Calculated properties

Formula & Symmetry & Theory & Remark & Result \\
\hline
Ga$_5$NiU & P4/mmm, #123 & SevenNet-l3i5 (machine-learned potential) & not the ground state & enthalpy of formation -0.32 eV/atom \\
AuPrO$_3$ & R$\bar{3}$c, #167 & r2SCAN & - & mean atomic volume 13.6 Å³ per atom \\